First-principles data

[DFT (r2SCAN)] CuGaTeS (Cc): D_calc = 5.38 g/cm³, formation energy ΔE_cp relative to the most competing phases = 40 meV atom⁻¹, atomisation energy per atom = 3.48 eV per atom